TPSS gives SrPbZrVO6 (F-43m) a magnetic moment per atom of 0.10 μB/atom. r²SCAN predicts that Mn2IrRh2PtAl2 (P-4m2) (P-4m2 configuration, 100% heteroatomic pairs) has a magnetic moment per atom of 1.15 μB/atom. HISS gives Cd2MnPN4 (Fmm2) a magnetic moment per atom of 0.00 μB/atom. r²SCAN gives HfMnAu6 (C2/m) a magnetic moment per atom of 0.57 μB/atom. r²SCAN predicts that V2Nb2O7 (C2/m) has a magnetic moment per atom of 0.55 μB/atom. HSE gives Fe6Ga2Al (C2/m) a magnetic moment per atom of 1.78 μB/atom. HSE predicts that CaRuCoO6 (P-31m) (on the lattice of SrRuCoO6) has a magnetic moment per atom of 0.16 μB/atom. r²SCAN gives TaMnIr2 (Pmmm) (remark: not the ground state) a magnetic moment per atom of 0.11 μB/atom. optPBE-vdW gives Cs2KMoF6 (Fm-3m) a magnetic moment per atom of 0.30 μB/atom. PBEsol+SOC predicts that YMn2C2 (I4/mmm) (spins alternating (110) planes) has a magnetic moment per atom of 0.00 μB/atom. PBEsol+U gives HgMn3Se3Te (P3m1) (spins ferromagnetic) a magnetic moment per atom of 1.88 μB/atom. N12 gives LuCu2O4 (I41/a) a magnetic moment per atom of 0.13 μB/atom. PBEsol+SOC gives VFeAu4 (Cmmm) (remark: doubtful) a magnetic moment per atom of 0.00 μB/atom. HSE predicts that HfTaV2O6 (R3) (at 10 GPa) has a magnetic moment per atom of 0.10 μB/atom. GGA-PBEsol predicts that PtNi (Pmmn) (uniaxial [001] strain of -1%) has a magnetic moment per atom of 0.54 μB/atom. As measured, unstrained PtNi (disordered, Fm-3m) has a saturation moment per atom of 0.25 μB (disordered, vibrating sample magnetometer). r2SCAN+rVV10 predicts that LaMnAl6 (P4/mmm) (ferromagnetic configuration) has a magnetic moment per atom of 0.37 μB/atom. LDA predicts that Co5Al4Ge (P4/mmm) has a magnetic moment per atom of 0.06 μB/atom. AM05 gives Sr2CuN2O8 (C2/m) a magnetic moment per atom of 0.00 μB/atom. HSE predicts that Cu2MnHfS4 (I-42m) (ε_biax = +2% in the (010) plane, all other strains zero) has a magnetic moment per atom of 0.00 μB/atom. GGA-PBEsol gives NbFe2Co8 (C2/m) (+3.6% shear strain between [010] and [100]) a magnetic moment per atom of 1.28 μB/atom. HSE gives PuRu3C (Pm-3m) a magnetic moment per atom of 0.80 μB/atom. r²SCAN predicts that CoRuAs (F-43m) (remark: doubtful) has a magnetic moment per atom of 0.22 μB/atom. r²SCAN predicts that Mn4GaAl3 (Pmmm) (ferromagnetic (010) sheets with alternating magnetization) has a magnetic moment per atom of 0.00 μB/atom. HSE gives Y2MnNi4As3 (P-4m2) (on the lattice of Y2MnNi4P3) a magnetic moment per atom of 0.42 μB/atom.